Computed values

Task: estimate the optPBE-vdW result for a La substitutional on vanadium in hexagonal VB2 (site fraction 1/8).
Answer: substitution energy 5.69 eV

Q: What does HSE06 give for the (110) surface of Ca5RhPd4 in P4/mmm (5.0 Å film)?
A: The calculated band gap is 0.00 eV.